wurtzite SiGe in P63mc (-2.4% biaxial strain in the (11-20) plane) was studied in Tersoff (force field), where its minimum optical phonon frequency ω_min at the Γ point (imaginary modes negative) equals 120.8 cm-1.
Within PET-OMAD-S (machine-learned potential), AlSn2N in P63/mmc is found to have a single-crystal elastic constant C44 of 20.15 GPa, a ν_VRH of 0.339, a longitudinal acoustic velocity (polycrystalline average) of 3.909 km s⁻¹, a polycrystalline shear wave velocity of 1.928 km s⁻¹ and a Debye temperature ΘD from the average sound velocity of 245.2 K.
Within DFT-r2SCAN, Ba2OsAlO6 in Fm-3m (remark: not the ground state) is found to have a volumetric mass density of 7.877 g cm⁻³, a ⟨dNN⟩ of 2.134 Å, a unit-cell edge length a of 7.914 Å and an Al-site bond length averaged over the 6 nearest neighbours of 1.964 Å.
Within DFT-PBEsol, In3Cu5O4 in Cm is found to have a unit-cell edge length a of 5.898 Å, a unit-cell edge length b of 6.163 Å, a length of lattice vector c of 10.23 Å, a volumetric mass density of 6.486 g cm⁻³, a ⟨dNN⟩ of 1.912 Å and an interaxial angle β in the conventional cell of 90.84 °.
La2YAl3O9 in Cmmm (biaxially strained by +1.6% in the (001) plane) was studied in optB88-vdW, where its conduction-band effective mass equals 0.52 m_e.
Within BLYP, InGa2AsSb2 in P3m1 (+2.25% shear, axes [0001] and [1-100]) is found to have a density of electronic states g(E) within roughly 0.2 eV on either side of the Fermi level of 0.106 states/eV per atom, an energy difference ΔE with respect to the unstrained lattice of 1.113 meV atom⁻¹ and a shear stress σs of 0.492 GPa.
NaBiO3 in R3c was studied in DFT-r2SCAN (remark: doubtful), where its reciprocal of the direction-averaged inverse hole effective mass equals 6.331 m_e.
Within DFT-HSE06, HfZrS2Se2 in Cm (uniaxially strained by +0.75% along [001]) is found to have a theoretical Eg^dir of 1.177 eV.